ωB97M-V//r2SCAN+rVV10 gives AlMe2(OiPr) adsorbed on bare GaN(10-10) (coverage 1.01 per nm², reacted: split into AlC4H10O (on Ga and N) and CH3 (on Ga), 1 Al-C bond opened) (remark: not checked against measurements; counts from the monomer, though the vapour can be largely dimers; other products may be lower) an adsorption energy with surface reaction, referenced to the gas-phase molecule (exothermic negative) of -4.25 eV. optB88-vdW//rev-vdW-DF2 gives CH<sub>3</sub>CH<sub>2</sub>CH<sub>2</sub>CH<sub>3</sub>(ads) → CH<sub>3</sub>CH<sub>2</sub>CH<sub>2</sub>CH<sub>2</sub>(ads) + H(ads) on CoSi<sub>2</sub>(110) with mixed Co/Si termination (remark: not checked against measurements) a surface reaction energy ΔE, each adsorbate in its own cell of 0.06 eV. HSE06 predicts that F-decorated O vacancy near the interface of amorphous HfO<sub>2</sub> on amorphous Al<sub>2</sub>O<sub>3</sub> (1.9 Å into the a-HfO<sub>2</sub> from interface 1) (remark: one site in one model; the defect moves or rebonds away from this site; a lower structure may be missing; a nearby site is lower; a lower state of another sort isn't counted; not checked against measurements) has a passivation reaction energy referenced to F<sub>2</sub> molecules, with the Fermi level at mid-gap of amorphous HfO<sub>2</sub> (negative = exothermic) of -3.46 eV and a passivation reaction energy with HF as source and 1/2 H<sub>2</sub> as by-product, E<sub>F</sub> at mid-gap of amorphous HfO<sub>2</sub> (negative if exothermic) of -0.56 eV. r²SCAN gives Si:Hf<sub>0.75</sub>Zr<sub>0.25</sub>O<sub>2</sub> in the antipolar Pbca phase, 6.25 cation% Si (fully relaxed, single Hf<sub>23</sub>Zr<sub>7</sub>Si<sub>2</sub>O<sub>64</sub> SQS) (remark: not checked against measurements) a ΔE relative to the polar Pca2_1 phase of 19.2 meV per formula unit.